1. RbLi2BN2 (I4/mmm): optB88-vdW volume per atom 12.7 Å^3/atom
2. PbB2ZrS3O3 (P1): r²SCAN volume per atom 17.3 Å^3/atom